{"compound": "Pt3Ni3Zn2", "space_group": "Pmmm", "method": "HSE06", "mean density of states in a window of roughly ±0.2 eV centred on E_F [states/eV per atom]": 0.308, "spin polarisation in the vicinity of the Fermi level [%]": -32.00, "largest atomic spin magnetic moment [μ_B]": 1.046}
{"compound": "orthorhombic YPt2B2", "space_group": "Fddd", "method": "PBEsol", "mean density of states in a window of roughly ±0.2 eV centred on E_F [states/eV per atom]": 0.401}